DFT results

Compound  Symmetry  Case  Functional  Remark  Result
ordered Sn0.1875Ge0.75Si0.0625  R3m  -  vdW-DF  doubtful: it includes the strain energy of another functional's geometry  formation enthalpy 0.1 eV/atom
GaIrRhZn  F-43m  -  PET-OMat-S (machine-learned potential)  -  minimum optical phonon frequency ω_min at the Γ point (imaginary modes negative) 150.1 cm⁻¹
Cu3NiPdSc  R3m  +1% isotropic strain within the (0001) plane  PBEsol  -  atomic volume 13 A^3/atom
AgAl3Au2In  Amm2  in the unit cell of AgCu2Al3In  PBEsol  -  density of states N(E) averaged over approximately EF ± 0.4 eV 0.361 states/eV per atom
InGaAl2Sb4  P222  -  WC  -  density of states N(E) averaged over approximately EF ± 0.2 eV 0.383 states/eV per atom
IrTi5  P4/mmm  -  MS-B86bl  -  density of states N(E) averaged over approximately EF ± 0.2 eV 1.172 states/eV per atom
HfRuFeGe  F-43m  -  MACE-MPA-0 (machine-learned potential)  -  bulk modulus B0 217 GPa
AgCu3Al3  I4mm  -  HSE06  -  formation enthalpy -0.1 eV/atom
ordered Sn0.25Ge0.75P  R-3m  -  LDA  doubtful: it includes the strain energy of another functional's geometry  configurational energy (C2/m ordering taken as zero) 5.058 meV per atom
CuLaSb  P63/mmc  -  HSE06  -  density of states N(E) averaged over approximately EF ± 0.4 eV 0.144 states/eV per atom
ordered Fe3Ga0.5In0.5  P4/mmm  -  HSE12s  doubtful: it relaxed to a cell whose proportions differ from the given one's by over 8%  atomic volume 14 A^3/atom
Rb2NbSeCl5  I4mm  -  HSE06  -  formation enthalpy -1.6 eV/atom
Cu4Ti3  I4/mmm  uniaxial strain ε = -1.5% along [110]  SOGGA  -  theoretical VBM–CBM gap 0.0 eV
Ni8RhTa2  C2/m  -  MACE-MPA-0 (machine-learned potential)  -  shear modulus (VRH average) 89.15 GPa; E_VRH 235.4 GPa; Poisson's ratio from the Hill-averaged bulk and shear moduli 0.320; longitudinal acoustic velocity (polycrystalline average) 5.435 km s⁻¹; shear sound speed (polycrystalline) 2.796 km s⁻¹; Debye temperature (elastic) 403.1 K
C5OsSe5  C2/c  in the unit cell of C5FeSe5  r2SCAN+rVV10  -  mean NN distance 1.704 angstrom; average distance from the Os site to its 5 nearest neighbors 1.926 angstrom
In5LiS4Se4  P-42m  uniaxial strain ε = +1% along [110]  evGW0@r2SCAN  -  theoretical Eg (direct) 2.357 eV
Mo3IrPtAl3  P3  P3 order with 50% unlike pairs  PBEsol  -  theoretical VBM–CBM gap 0.0 eV
AlCo2W  Fm-3m  -  TM  doubtful  formation enthalpy -0.2 eV/atom
V3Cr3Sb2  R32  at 5 GPa  HSE06  -  theoretical VBM–CBM gap 0.0 eV
Ga6PAs5  C2  -  SevenNet-0 (machine-learned potential)  -  formation enthalpy -0.4 eV/atom
Ga3Al5PAs7  Pm  -0.8% uniaxial strain along [001]  PBEsol  -  average electron effective mass 0.13 m_e
B4Cr2InNb  Pmmm  in the unit cell of VCr2InB4  N12  -  density of states N(E) averaged over approximately EF ± 0.2 eV 0.493 states/eV per atom
Cu2F12Mg  P-4m2  -  r2SCAN+D3(BJ)  -  unit-cell edge length a 5.583 angstrom; unit cell dimension c 6.092 angstrom; theoretical density 3.317 g/cm3; mean NN distance 1.808 angstrom; distance from copper to the closest atom in its first coordination shell 1.740 angstrom; longest Cu–neighbour distance in the first coordination sphere 1.792 angstrom
Al2CoNi  P21/m  -  HSE06  -  atomic volume 12 A^3/atom